Simulation summary

We ran LDA on r2SCAN+rVV10 geometries on a T-phase (P42/nmc) ZrO2 (001) film with 6 layers of metal ions and vacuum on both sides (indexed with a = 3.6 Å, b = 3.6 Å, c = 5.2 Å, coverage of 1 HCl per 26 Å² on each surface) (remark: not checked against measurements; the film left that phase as it relaxed, and what it became depends on the search) and found that its slab energy in excess of the bulk crystal and free HCl at 0 K, divided by the total area of both surfaces is 0.238 J/m^2, its energy above the monoclinic bulk (space group P21/c), with HCl referenced to the free molecule at 0 K is 118.8 meV per cation and its [E(slab + n HCl) − E(bare slab) − n E(HCl)]/n is -2.300 eV.
We ran r2SCAN+rVV10 on a free-standing HfO2 slab (parent phase: polar orthorhombic Pca21, orientation: (111), cation layers: 5) (c-axis polarization, 3 H2O added to each side of the slab, in-plane cell area 45 Å²) (remark: not checked against measurements; includes the effect of the field from its faces' net charge) and found that its slab energy in excess of the bulk crystal and free H2O at 0 K, divided by the total area of both surfaces is 0.166 J/m^2 and its energy above the monoclinic bulk (space group P21/c), with H2O referenced to the free molecule at 0 K is 91.4 meV per cation.